Calculated properties

At the r²SCAN+rVV10 level, the band of the Si-O stretch of OH bonded to Si (mixed with the motion of the slab's own bonds; bend of OH bonded to Si; the lower in wavenumber of 2 such; one mode per cell) at the reacting site after the step O-H* + SiH3(NiPr2) → O-SiH3* + HNiPr2 on amorphous SiO2 with 4.1 OH/nm² (1.5 nm² cell) (remark: not checked against measurements; one small patch, and a learned potential made the glass; the product may have lower forms) shows an IIR per cell (E ⊥ surface) of 3.1 km/mol.

At the DFT (PBEsol) level, the band of the umbrella of SiH3 bonded to Ge (mixed with the umbrella of SiH3 bonded to Si; one mode per cell) at the reacting site after the step Si2H6(g) → SiH3* + SiH3* (at neighbouring atoms of two dimers in one row (bare Si and bare Ge)) on otherwise H-passivated Si(001)-(2×1) surface (2.4 nm² cell) (remark: not checked against measurements; the product may have lower forms) shows an IIR per cell (E ⊥ surface) of 6.5 km/mol.